tetragonal CsGeI2Br (P4/mmm) by B3PW91 → theoretical minimum direct energy gap 1.510 eV